DFT results

Br3 I3 K1 Li3 Tl2 (Cm) by PBEsol → average ε_∞ 4.517, n_∞ (orientational average) 2.125
MgZnSe2 (P3m1) by LDA → average ε_∞ 6.071
Al2 Ga1 In1 N4 (Pm) by PBE → average ε_∞ 5.695, n_∞ (orientational average) 2.386
Al1 As1 K2 Na1 P1 (Ima2) by PBE → average ε_∞ 6.293, n_∞ (orientational average) 2.509
B1 Ga1 P2 (P3m1) by PBE (remark: doubtful) → average ε_∞ 10.30, n_∞ (orientational average) 3.209
S1 Se3 Zn4 (P-43m) by PBE → average ε_∞ 6.994, n_∞ (orientational average) 2.645, signed birefringence (n_ε − n_ω) 0.000
alpha-ThSiO4 by r2SCAN+D3(BJ) → average ε_∞ 3.509, n_∞ (orientational average) 1.873, signed birefringence (n_ε − n_ω) 0.056 [measured: refractive index = 1.8 (thorite, at 589 nm)]
Ag1 Br2 Cl3 Li4 (Immm) by r2SCAN → average ε_∞ 3.339, n_∞ (orientational average) 1.827
As1 Cl5 Mg4 (P-62m) by PBEsol → average ε_∞ 3.497, n_∞ (orientational average) 1.870, signed birefringence (n_ε − n_ω) 0.087
C3 Si2 Sn1 (Imm2) by PBE (remark: doubtful) → average ε_∞ 8.086, n_∞ (orientational average) 2.844
In2GaAlN4 (Pm) by PBE (remark: doubtful) → average ε_∞ 6.882, n_∞ (orientational average) 2.623
B2 Mg1 O6 Ti1 (R-3) by PBEsol → average ε_∞ 4.304, n_∞ (orientational average) 2.075
rhombohedral BaTiO3 by PBEsol → average ε_∞ 6.097, n_∞ (orientational average) 2.469, signed birefringence (n_ε − n_ω) -0.084 [measured: BaTiO3 (P4mm): electronic permittivity = 5.76 (square of refractive index), size of the birefringence = 0.097 (single crystal, at 450 nm); BaTiO3 (phase not stated): refractive index = 2.4 (single crystal, at 589 nm, described as isotropic)]
cubic perovskite MgRbF3 by PBEsol → average ε_∞ 2.199, n_∞ (orientational average) 1.483, signed birefringence (n_ε − n_ω) 0.000
Ni1 Si1 Ti1 (F-43m) by PBE (remark: doubtful) → average ε_∞ 21.66
Al1 Ga1 N4 Sc2 (Cm) by PBE → average ε_∞ 8.692, n_∞ (orientational average) 2.948